First-principles data

YFe2Si2 in I4/mmm; DFT-r2SCAN; density of states within about 0.2 eV of the Fermi energy 0.819 states/eV per atom